Simulation summary

With DFT-LDA, we obtain for a sheet of ZrMoSe4 in Cm (1 layer) an EA of 5.70 eV.